{"compound": "α-cristobalite SiO₂(101) surface with 4.9 single silanol groups per nm²", "system": "band of the Hf-Cl stretch of Cl bonded to Hf (one mode per cell) at the reacting site before the step O-HfCl2(OH)* + H2O → O-HfCl(OH)2* + HCl (earlier: HfCl4 binds at O-H and loses Cl as HCl, then H2O replaces the grafted group's Cl with OH, releasing HCl), cell area 1.6 nm²", "method": "r2SCAN+rVV10", "remark": "such values missed their lab check in r2SCAN+rVV10; less sure, as it couples to atoms that were held", "ω_harm [1/cm]": 374, "harmonic band position after H → D exchange [1/cm]": 374}
{"compound": "clean Si(111)-2×2 with adatoms", "system": "band of the wag of AsH2 bonded to Si (one mode per cell) at the reacting site after the step AsH3(g) → AsH2* + H* (at an adatom and the nearest rest atom (bare Si and bare Si)), 1.5 nm² cell", "method": "PBEsol", "remark": "the product may have lower forms", "ω_harm [1/cm]": 530}
{"compound": "hexagonal gallium(III) nitride", "system": "Li-Mn pair (Li_Ga–Mn_Ga), charge 0, Cs symmetry, local vibrational mode: the 3rd highest of 7, mostly of atoms other than the defect's Li, in a phonon gap", "method": "RPBE at r2SCAN's lattice", "remark": "its lab check passed, but had no case like this", "harmonic vibrational wavenumber [1/cm]": 496}
{"compound": "AlN(101̄0) fully covered with Al–OH and N–H groups (one adsorbate per top-layer Al or N)", "system": "band of the bend of OH bonded to Al (mixed with the Al-O stretch of OH bonded to Al; 4 modes per cell) at the reacting site before the step O-H* + MoO2Cl2 → O-MoO2Cl* + HCl, cell area 0.9 nm²", "method": "PBEsol", "intensity-weighted centroid of the harmonic frequencies [1/cm]": 827}
{"compound": "ferroelectric orthorhombic hafnium dioxide", "system": "C-Si pair (C_O–Si_Hf), charge +2, at a 4-fold site of O, C1 symmetry, local vibrational mode: the 3rd highest of 3, shared by the defect's C and Si", "method": "RPBE at r2SCAN's lattice", "remark": "its lab check passed, but had no case like this; the structure may be metastable in r2SCAN", "harmonic wavenumber for a supercell of 96 lattice sites with single-k-point sampling [1/cm]": 834}
{"compound": "4H-carborundum", "system": "defect pair of Si on the C site and vanadium on the Si site, 4H polytype, charge +3, Cs symmetry, local vibrational mode: the highest of 4, mainly a stretch of C-Si", "method": "PBEsol at r2SCAN's lattice", "remark": "may lie within the host's longitudinal optical band", "harmonic vibrational wavenumber [1/cm]": 968}
{"compound": "(0001)-oriented β-Si₃N₄ with 6.0 NH₂ and 6.0 NH surface species per nm²", "system": "gain peak (mostly the bend of NH bonded to Hf and Si) in the infrared difference spectrum (after less before, reacting groups only, field normal to the surface, 20 cm-1 line width) of the step N-H* + N-HfCl3* → (N)2HfCl2* + HCl (earlier: HfCl4 binds at N-H and loses Cl as HCl), cell area 1.5 nm²", "method": "r2SCAN+rVV10", "remark": "such values missed their lab check in r2SCAN+rVV10; the product may have lower forms", "ω_harm [1/cm]": 1064}
{"compound": "hydroxylated (0001) surface of α-Al₂O₃ at a bridging OH coverage of 15.3 nm⁻²", "system": "band of the bend of OH bonded to two Al (the highest in wavenumber of 3 such; one mode per cell) at the reacting site before the step O-H* + SiPh(OMe)3 → O-SiPh(OMe)2* + MeOH, cell area 1.4 nm²", "method": "PBEsol", "remark": "such values missed their lab check in r2SCAN+rVV10", "ω_harm [1/cm]": 913}
{"compound": "Ru(0001) (clean)", "system": "band of the C-H stretch of CH3 bonded to N (the highest in wavenumber of 3 such; 2 modes per cell) at the reacting site after the step SiMe3* → SiMe2* + Me* (earlier: SiMe3(NMe2) dissociates at its bond to NMe2), cell area 1.0 nm²", "method": "rev-vdW-DF2", "remark": "such values missed their lab check in r2SCAN+rVV10; the product may have lower forms", "intensity-weighted centroid of the harmonic frequencies [1/cm]": 2887}
{"compound": "clean, 2×1-reconstructed (001) face of germanium", "system": "band of the bend of GeH bonded to three Ge (2 modes per cell) at the reacting site after the step GeH4(g) → GeH3* + H* (at the two atoms of one dimer (bare Ge and bare Ge)), cell area 2.6 nm²", "method": "PBEsol", "remark": "the product may have lower forms", "intensity-weighted centroid of the harmonic frequencies [1/cm]": 526}
{"compound": "rhombohedral lanthanum aluminum oxide", "space_group": "R3̄c", "system": "Hf-H pair (Hf_Al–Hᵢ), charge +1, C1 symmetry, local vibrational mode: the 2nd highest of 4, mainly a stretch of Hf-H", "method": "PBEsol at r2SCAN's lattice", "remark": "may depend on the cell's size and k-points", "harmonic vibrational wavenumber [1/cm]": 990}
{"compound": "zinc-blende indium(III) phosphide", "space_group": "F4̄3m", "system": "Be-Sn pair (Be_In–Sn_In), charge 0, Cs symmetry, local vibrational mode: the highest of 6", "method": "RPBE at r2SCAN's lattice", "harmonic wavenumber for a supercell of 64 lattice sites with single-k-point sampling [1/cm]": 487}
{"compound": "HfZrO₄ (hafnium zirconate)", "space_group": "Pc", "system": "Si-vacancy pair (Si_Hf–v_O), polar orthorhombic phase, Hf and Zr in alternate (001) planes, charge +2, at a 3-fold site of O, C1 symmetry, local vibrational mode: the highest of 2, mainly a stretch of O-Si", "method": "HSE06 at r2SCAN's lattice", "remark": "its lab check passed, but had no case like this", "harmonic vibrational wavenumber [1/cm]": 841}
{"compound": "cubic aluminium arsenide", "system": "O on the As site (O_As), charge -1, Cs symmetry, local vibrational mode: the 2nd highest of 8", "method": "r2SCAN", "harmonic vibrational wavenumber [1/cm]": 460, "harmonic wavenumber for a supercell of 64 lattice sites with single-k-point sampling [1/cm]": 459, "harmonic wavenumber after ¹⁶O → ¹⁸O isotopic substitution of the defect's oxygen [1/cm]": 452}
{"compound": "Al(111) (clean)", "system": "band of the Al-C stretch of CH3 bonded to Al (one mode per cell) at the reacting site after the step SiMe3* → SiMe2* + Me* (earlier: SiMe3(NMe2) dissociates at its bond to NMe2), cell area 1.1 nm²", "method": "PBEsol", "remark": "such values missed their lab check in r2SCAN+rVV10; the product may have lower forms", "ω_harm [1/cm]": 584}
{"compound": "Ir(111) (clean)", "system": "band of the Hf-N stretch of N bonded to two C and Hf (mixed with the rock of CH3 bonded to N; one mode per cell) at the reacting site after the step Hf(NMe2)4 → Hf(NMe2)3* + NMe2*, cell area 1.0 nm²", "method": "PBEsol", "remark": "such values missed their lab check in r2SCAN+rVV10; the product may have lower forms", "ω_harm [1/cm]": 504}